Simulation summary

Crystal; Symmetry; Case; Method; Remark; Result
Ba2IrPt3Ge4; P-4m2; neutral Pt vacancy (4-fold site), 30-atom cell, from the pure elements; PET-OMAD-S (machine-learned potential); -; E_form 1.42 eV
AlSr₃O₄H; I4/mcm; neutral vacancy on the O sublattice, supercell of 36 atoms; HSE06; -; "calculated widest band gap in the vicinity of the Fermi level 3.124 eV; calculated ε(lowest unoccupied) − ε(highest occupied) 3.124 eV"
CaMgC3; Pmn21; -; PBEsol; -; static dielectric constant ε_0 12.8
NbZr₂Hf₂S₁₀; P3m1; Se incorporated on the S sublattice (site 4 of 10), site fraction 1/30; HISS; -; electronic DOS in a window of about ±0.4 eV centered on the Fermi energy 0.143 states/eV per atom
Ba₃Fe₃Si₂NbO₁₄; P321; Ge incorporated on the Si sublattice, site fraction 1/4; r2SCAN+rVV10; not the ground state; "M_tot per cell 30 Bohr magnetons; largest local spin magnetic moment μ_spin 3.864 Bohr magnetons"
ZnCd₂S₂Te (112̄0) surface; P3m1; 6.2 Å thick; PBEsol; -; calculated min. direct gap 1.600 eV
cubic lanthanum oxide; Ia3̄; K incorporated on the La sublattice (site 1 of 2), site fraction 1/16; r²SCAN; -; substitution energy E_sub 9.19 eV
Sn₂LaSb; P4/mmm; -; HSE06; -; electronic DOS in a window of about ±0.4 eV centered on the Fermi energy 0.500 states/eV per atom
calcium stannate; -; (110)-oriented slab, thickness: approx. 12 Å, indexing: ordered cell; PBEsol+D3(BJ); -; EA 3.87 eV
AlCuLu (101̄0) surface; P6̄2m; 6.0 Å thick; r²SCAN; -; γ_surf 1.75 J m-2
GaMnGe; P4/nmm; In incorporated on the Ge sublattice, site fraction 1/8; BEEF-vdW; doubtful; M_tot per cell 18.28 Bohr magnetons
Os₃Pu₅; C2/c; Hf incorporated on the Pu sublattice (6-fold site), site fraction 1/20; optPBE-vdW; -; "electronic DOS in a window of about ±0.4 eV centered on the Fermi energy 2.699 states/eV per atom; spin polarisation in the vicinity of the Fermi level 74.26 %; M_tot per cell 90.9 Bohr magnetons; largest local spin magnetic moment μ_spin 4.931 Bohr magnetons"
Sn₂Ge₅C; Pm; -; r²SCAN; -; avg. NN distance (Ge) 2.278 Å
Ag2CuSnSe4; I-42m; (100) surface, 8.5 Å film; PBEsol; -; calculated E_g 0.00 eV
α-BiSeO₃Cl; -; Al incorporated on the Se sublattice, site fraction 1/4; HSE06; -; "calculated widest band gap in the vicinity of the Fermi level 3.069 eV; calculated ε(lowest unoccupied) − ε(highest occupied) 1.065 eV; M_tot per cell 1 Bohr magnetons; largest local spin magnetic moment μ_spin 0.316 Bohr magnetons"
double perovskite TbNaCs₂Cl₆; -; Br incorporated on the Cl sublattice, site fraction 1/18; r²SCAN; -; "M_tot per cell 18 Bohr magnetons; largest local spin magnetic moment μ_spin 5.806 Bohr magnetons"
Ga₂ZnMn; P4/mmm; Mg incorporated on the Mn sublattice, site fraction 1/8; BEEF-vdW; doubtful: it includes the strain energy of another functional's geometry; substitution energy E_sub 0.23 eV
beta-V2O5; P21/m; Br substituting for O (site 5 of 5), 1 in 20; r2SCAN+D3(BJ); -; substitution energy E_sub 5.06 eV
ordered ScP₀.₅As₀.₅ (112̄0) surface; P6₃/mmc; 5.6 Å thick; HSE06; doubtful: this k-mesh is coarse for a metal; valence band maximum below the vacuum level 4.56 eV
6R-tantalum diselenide; -; Ge incorporated on the Ta sublattice (site 2 of 2), site fraction 1/8; rVV10+SOC; -; electronic DOS in a window of about ±0.4 eV centered on the Fermi energy 0.502 states/eV per atom
PtSn₃S₇Se; Cm; Sb incorporated on the S sublattice (site 4 of 5), site fraction 1/14; PBEsol; -; calculated ε(lowest unoccupied) − ε(highest occupied) 0.000 eV
Sn₆PdBa₂ (101̄0) surface; P3̄m1; 11.9 Å thick; r²SCAN; doubtful; work function 2.93 eV
ZrSnS4; P21/m; -; MACE-MPA-0+D3(BJ) (machine-learned potential); -; cell volume per atom 22.4 Å³ per atom
SnFe₃Ge; -; (101̄1)-oriented slab, slab thickness of about 8 Å, indexed in the ordered cell, Fe atoms nearest the surface replaced with Co; PBEsol; -; "average nearest-neighbor distance 2.446 Å; geometric thickness (center to center of the outermost atoms) 7.464 Å; shortest interatomic distance between a substituted site and the remainder of the film 2.346 Å"